BeAl2SiN4 (space group Pc, #7) | r²SCAN | shear modulus 151 GPa | Young's modulus 370 GPa
SrHf(AsO4)2 (space group C2/m) | r²SCAN | bulk modulus 58 GPa
K2Ag2GeSe4 (space group Fddd), neutral Ag vacancy, Ag-rich | r²SCAN | formation energy 1.02 eV
GeAsSe (space group Pnna, #52), S interstitial | the study of a defect (r2SCAN+rVV10, against HSE06's band edges) | defect's formation energy in mid-gap, under the growth that favours it 1.67 eV | interstitial's formation energy in mid-gap, from its element 1.23 eV